[r²SCAN] In3Tl3AlAs7 (R3m, #160): energy of formation = -0.21 eV/atom
[r²SCAN] Sc3Pd2Ag (P4/mmm, #123): energy of formation = -0.72 eV/atom